Calculated properties

Q: What does PET-MAD-S 1.6 (machine-learned potential) give for CdZn3S3Te (space group P3m1) (+0.75% uniaxial strain along [1-100])?
A: The ΔE vs. the undeformed cell is 0.273 meV/atom and the axial stress under uniaxial loading (tensile positive) is 0.509 GPa.

Task: estimate the GFN1-xTB (tight binding) result for CoSi (space group Pnma, orthorhombic) (-0.5% [010] uniaxial strain) (remark: doubtful: it relaxed to a cell whose proportions differ from the given one's by over 8%).
Answer: ΔE vs. the undeformed cell 0.079 meV/atom and axial stress under uniaxial loading (tensile positive) -0.323 GPa

Task: estimate the PET-MAD-S 1.6 (machine-learned potential) result for monoclinic Cu2SiS3 (space group Cc, monoclinic) (+1.2% [001] uniaxial strain).
Answer: ΔE vs. the undeformed cell 0.786 meV/atom and axial stress under uniaxial loading (tensile positive) 1.190 GPa

Task: estimate the r²SCAN result for B2PAs (space group Pmc21) (+1.2% biaxial strain in the (001) plane).
Answer: ΔE vs. the undeformed cell 4.830 meV/atom and average in-plane normal stress (+ tensile, − compressive) 4.974 GPa

Task: estimate the MACE-MPA-0 (machine-learned potential) result for Al4Co5Ge (space group P4/mmm, tetragonal) ([001] axis strained by +1%, remaining dimensions unchanged).
Answer: ΔE vs. the undeformed cell 1.031 meV/atom and axial stress under uniaxial loading (tensile positive) 2.781 GPa

Q: What does DFT-LDA give for ordered Mg0.25Cd0.25Zn0.5S (space group P-42m, tetragonal) (+2% biaxial strain parallel to (001))?
A: The ΔE vs. the undeformed cell is 3.515 meV/atom and the average in-plane normal stress (+ tensile, − compressive) is 1.343 GPa.

Q: What does r²SCAN give for Zn2Rb2OSe2 (space group C2/m, monoclinic) (+1% [100] uniaxial strain)?
A: The ΔE vs. the undeformed cell is 0.658 meV/atom and the axial stress under uniaxial loading (tensile positive) is 0.872 GPa.

Q: What does r2SCAN-L give for ordered Si0.5Ge0.5O2 (space group Cc, monoclinic) (-0.8% biaxial strain parallel to (001))?
A: The ΔE vs. the undeformed cell is 0.868 meV/atom and the average in-plane normal stress (+ tensile, − compressive) is -0.329 GPa.

Q: What does r²SCAN give for NiCo2RuSi8 (space group P4/mmm, tetragonal) (+3% biaxial strain parallel to (001)) (remark: doubtful)?
A: The ΔE vs. the undeformed cell is 9.486 meV/atom.

Task: estimate the MACE-MPA-0 (machine-learned potential) result for Ti6Al3C2N (space group Cm) (-2.4% biaxial strain in the (010) plane).
Answer: ΔE vs. the undeformed cell 15.13 meV/atom and average in-plane normal stress (+ tensile, − compressive) -7.638 GPa

Task: estimate the r²SCAN result for SnB2TiS6 (space group R-3, rhombohedral) (+1% biaxial strain parallel to (0001)).
Answer: ΔE vs. the undeformed cell 1.478 meV/atom and average in-plane normal stress (+ tensile, − compressive) 1.175 GPa

Q: What does r²SCAN give for Fe2MnSi (space group Fm-3m, cubic) ([001] axis strained by +1.5%, remaining dimensions unchanged) (remark: doubtful)?
A: The ΔE vs. the undeformed cell is 36.61 meV/atom and the axial stress under uniaxial loading (tensile positive) is -2.150 GPa.

Q: What does GFN1-xTB (tight binding) give for Al3PAs2 (space group I-4m2, tetragonal) (+2% biaxial strain parallel to (001))?
A: The ΔE vs. the undeformed cell is 4.364 meV/atom and the average in-plane normal stress (+ tensile, − compressive) is 1.582 GPa.

Task: estimate the vdW-DF3-opt2 result for wurtzite ZnS (space group P63mc) (+2.25% shear strain between [1-100] and [0001]).
Answer: ΔE vs. the undeformed cell 0.835 meV/atom and τ_shear 0.607 GPa

Task: estimate the r²SCAN result for ordered Mg0.5Cd0.5S (space group P-4m2, tetragonal) (-3.6% biaxial strain parallel to (001)).
Answer: ΔE vs. the undeformed cell 11.02 meV/atom and average in-plane normal stress (+ tensile, − compressive) -2.068 GPa

Task: estimate the DFT-LDA result for Mg3BN3 (space group P4/mmm) (+3% biaxial strain in the (001) plane).
Answer: ΔE vs. the undeformed cell 16.00 meV/atom and average in-plane normal stress (+ tensile, − compressive) 7.428 GPa